Formula & Space group & System & Theory & Remark & m_e* [mₑ] & expt. \\
\hline
Mg1 O3 Zn2 & P3m1, No. 156 & on the lattice of CdZn2O3 & GGA-PBEsol & - & 0.19 & - \\
S1 Se1 Sn1 & - & isolated sheet & r²SCAN & - & 0.34 & - \\
wurtzite cadmium(II) selenide & P63mc, No. 186 & at 2 GPa & LDA & - & 0.06 & CdSe (P63mc) at ambient pressure: electron mass = 0.13 m_e (mean value) \\
ordered MoS1.75Se0.25 & P3m1, No. 156 & -1.5% biaxial strain in the (0001) plane & PBE+D3(BJ) & - & 0.58 & - \\
Ga1 Hg1 Se2 & I-42m, No. 121 & - & GGA-PBE & doubtful: the gap is so narrow that the bands may be inverted & 0.18 & - \\
Cd1 Li2 Si1 Te4 & I-4, No. 82 & +6.75% shear strain between [100] and [001] & r²SCAN & doubtful & 0.63 & - \\
cubic perovskite potassium lead tribromide & - & - & r²SCAN & - & 0.22 & - \\
Cu5Cl4Br & I4/mmm & - & GGA-PBEsol & doubtful: the gap is so narrow that the bands may be inverted & 0.24 & - \\
Ba1 O2 Pb1 & P4/mmm, No. 123 & - & r²SCAN & - & 0.21 & - \\
SnSiO4 & P21 & +0.75% uniaxial strain along [001] & GGA-PBEsol & - & 0.59 & - \\
ordered Sc0.5In0.5N & C2/m, No. 12 & - & LDA & - & 0.42 & - \\
Al1 Ga1 O3 & R32, No. 155 & - & GGA-PBEsol & - & 0.32 & - \\
Al2 Bi1 La1 O6 & R32, No. 155 & - & LDA & - & 0.28 & - \\
La2 O4 Zn1 & Cmce, No. 64 & - & GGA-PBE & - & 1.37 & - \\
Cu4 Ga3 In1 O8 & C2/m, No. 12 & - & LDA & - & 0.49 & - \\
magnesium chromite (MgCr2O4) & Fd-3m, No. 227 & -1.6% uniaxial strain along [111] & GGA-PBEsol & not the ground state & 0.99 & - \\
Al1 Ga1 O6 Sc2 & R3, No. 146 & at 10 GPa & SCAN & doubtful & 3.06 & - \\
Mg3Zn5O8 & P3m1 & +2% biaxial strain in the (11-20) plane, other dimensions held & PBE+D3(BJ) & - & 0.25 & - \\
In1 O4 Sc1 Zn1 & R3m, No. 160 & - & TPSS & - & 0.27 & - \\
ordered Na0.5Li0.5H & P4/mmm, No. 123 & +2% biaxial strain in the (001) plane & GGA-PBEsol & - & 0.45 & - \\
WMoO4 & P-6m2 & - & LDA & - & 0.61 & - \\
CdZnTe2 & P3m1 & - & BLYP & - & 0.04 & - \\
Ge1 O8 Si1 Sn2 & Cmm2, No. 35 & - & GGA-PBE & - & 0.22 & - \\
HfTiO4 & Pc & - & GGA-PBE & doubtful: the k-points may have missed a band edge, or a crossing of bands & 2.08 & - \\
H4MgO2BrCl & Cm & on the lattice of H4MnO2BrCl & MS2 & - & 0.41 & - \\
Ge1 Mg2 O2 Se2 & Cm, No. 8 & -1.5% uniaxial strain along [010] & GGA-PBEsol & - & 0.27 & - \\
Hf2 K1 La1 O6 & Pmm2, No. 25 & - & r²SCAN & - & 0.67 & - \\
Ge4 S2 Se1 Te1 & - & isolated sheet & GGA-PBEsol & - & 0.18 & - \\
orthorhombic germanium(II) sulfide & Pnma, No. 62 & -1.5% biaxial strain in the (100) plane & LDA & - & 0.24 & - \\
Ge1 O4 Zr1 & Cmmm, No. 65 & - & PBE+U & - & 0.32 & - \\
defect chalcopyrite ZnGa2Te4 & I-4 & - & SCAN & - & 0.35 & - \\
Hf1 O9 Pb3 Zr2 & Cmmm, No. 65 & - & r²SCAN & doubtful & 0.31 & - \\